Simulation summary

compound; space group; system; theory; D(E) averaged from about 0.4 eV below to about 0.4 eV above E_F [states/eV per atom]; spin polarisation near the Fermi level [%]; maximum local spin moment [Bohr magnetons]
orthorhombic Ir₃Co; Imm2; spins parallel; LDA; 1.218; 1.90; 1.415